| compound | case | method | remark | result |
|---|---|---|---|---|
| ZrO2 (polar orthorhombic Pca2₁) doped with Yb on 12.5% of the cation sublattice and charge-balanced by vacancies on 3.12% of O sites | cell relaxed to zero stress, single Zr28Yb4O62 SQS, lowest-energy polarization inversion path found with no imposed uniformity, 32 f.u. | DFT-LDA | not checked against measurements | barrier height for polarization switching 1.6 meV per formula unit |
| clean (0001) surface of ruthenium | band of the C-H stretch of CH bonded to two C and Ru (the lower in wavenumber of 2 such; 2 modes per cell) at the reacting site after the step aniline → NHPh* + H* (aniline dissociates at a bond to H), lateral cell size 1.0 nm² | DFT (PBEsol) | the product may have lower forms | d_avg of the bonds involved in the stretching mode 1.106 Å |
| a shorted capacitor of tetragonal (P4mm) PbTiO3 (001) between RuO2-ended SrRuO3(001) electrodes | 17 cation planes thick, ending in PbO, cubic perovskite SrRuO3 strained to fit the film, abrupt single-domain model, with Ba in place of all the outermost cations at its top interface, polarized away from the top interface, at the interface that the polarization points toward | r²SCAN+rVV10 | not checked against measurements | surface density of contacts between the film's O and the electrode's Ru 6.6 per nm²; min. contact length (film O to electrode Ru) 2.09 Å; mean contact distance d(O_film–Ru_electrode) 2.09 Å; surface density of contacts between the film's Pb and the electrode's Ru 26.6 per nm²; min. contact length (film Pb to electrode Ru) 3.29 Å; mean contact distance d(Pb_film–Ru_electrode) 3.29 Å |
| (-111)-oriented monoclinic ZrO2 after surface hydroxylation (4.5 × 10¹⁴ OH/cm² in bridging sites) | F atom (bonded to Zr of the surface; F-surface Zr 1.99 Å; one of 2 alike) of reacted NF3 (split into NO (with O from the slab, with no bond to the surface) and 3 × F (on Zr)), coverage 0.75 × 10¹⁴ cm⁻² | r²SCAN ΔSCF on r²SCAN+rVV10 geometries | its lab check passed, but had no case like this; other products may be lower | BE(F 1s) relative to E_vac of the surface prior to adsorption (single-line experimental calibration) 688.52 eV |